gas-phase dissociative electron attachment e⁻ + Pd(allyl)(NH2) → Pd(NH2) + allyl⁻ by r²SCAN-D4//ωB97X-D3(BJ) (remark: not checked against measurements) → minimum energy thermochemically required for the reaction at 0 K 2.51 eV